DFT-LDA predicts that an AuAl(100) slab (space group #129) (10.6 Å thick film) has a work function of 4.78 eV.